Computed values

r2SCAN predicts that the Zr$_6$N (10-10) surface in P-31m has a surface energy of 1.7 J/m2.
PBEsol gives the AlSn$_{15}$O$_{32}$ (133) surface in Fmmm a surface energy of 1.4 J/m2.
r2SCAN gives the (101) surface of CaMgGe in Pnma a surface energy of 0.9 J/m2.
r2SCAN gives the (112) surface of Fe6AlSn in P4/mmm (remark: perhaps lowered by a distortion) a surface energy of 1.7 J/m2.
r2SCAN gives the (010) surface of Ag5Au3S4 in P1 a surface energy of 0.2 J/m2.
r2SCAN gives the Ta$_4$Nb$_4$Ru (11-3) surface in C2/m a surface energy of 2.5 J/m2.
r2SCAN predicts that the CaLaCu$_4$ (011) surface in Imm2 has a surface energy of 0.8 J/m2.
r2SCAN predicts that the V$_2$FeGe (211) surface in P4$_2$/mmc has a surface energy of 2.1 J/m2.
r2SCAN predicts that the (0001) surface of Mn2Pd4InSn in R-3m has a surface energy of 1.3 J/m2.
r2SCAN+rVV10 gives the (10-2) surface of Bi3TeS6 in P21/m a surface energy of 0.3 J/m2.
r2SCAN predicts that the LaCo$_3$Ga$_2$ (0001) surface in P6/mmm has a surface energy of 1.6 J/m2.
r2SCAN predicts that the strontium orthoborate (01-12) surface in R-3c has a surface energy of 0.8 J/m2.
r2SCAN predicts that the (20-21) surface of Hf6In2N in P-3m1 has a surface energy of 1.8 J/m2.
r2SCAN predicts that the (10-10) surface of Al3BC in P63cm has a surface energy of 2.0 J/m2.
r2SCAN gives the Nb$_3$Cu$_2$ (105) surface in I4/mmm a surface energy of 2.2 J/m2.
r2SCAN gives the (100) surface of LiMg6GaO8 in P4/mmm a surface energy of 1.0 J/m2.
r2SCAN+rVV10 predicts that the In$_3$GaP$_4$ (110) surface in P-43m has a surface energy of 0.9 J/m2.
r2SCAN+rVV10 predicts that the ZnIn$_2$SnO$_6$ (01-12) surface in R3 (remark: may be polar) has a surface energy of 1.6 J/m2.
PBEsol gives the (111) surface of Sr16MoSi7O32 in P1 a surface energy of 0.8 J/m2.
r2SCAN+rVV10 predicts that the Y$_4$GeS$_3$ (100) surface in I4/mmm has a surface energy of 0.9 J/m2.
r2SCAN gives the ScIn$_{28}$Ga$_3$O$_{48}$ (1-11) surface in P-1 a surface energy of 1.0 J/m2.
r2SCAN gives the (11-21) surface of Zr4Al3 in P6/mmm a surface energy of 1.9 J/m2.
r2SCAN gives the TbFeAl (102) surface in Amm2 a surface energy of 1.5 J/m2.
r2SCAN+rVV10 gives the (100) surface of GaAl3Sb4 in P-43m a surface energy of 1.0 J/m2.
r2SCAN predicts that the NaBi$_3$O$_4$I$_2$ (104) surface in Amm2 has a surface energy of 0.4 J/m2.
RPBE gives the Ni$_3$RhSi$_4$ (001) surface in P2$_1$/m (non-spin-polarized) a surface energy of 1.6 J/m2.
r2SCAN gives the Nb$_4$CrSi$_3$ (210) surface in I4/mcm a surface energy of 2.5 J/m2.
r2SCAN predicts that the Sm$_3$WO$_7$ (011) surface in C222$_1$ (remark: may be polar) has a surface energy of 0.9 J/m2.
r2SCAN gives the C15 TaV$_2$ (210) surface a surface energy of 3.0 J/m2.
r2SCAN+rVV10 predicts that the niobium triselenide (100) surface in P2$_1$/m has a surface energy of 0.2 J/m2.
r2SCAN gives the (011) surface of Er2Os in Pnma a surface energy of 1.2 J/m2.
r2SCAN gives the Mg$_3$CdTe$_4$ (210) surface in P-43m a surface energy of 0.4 J/m2.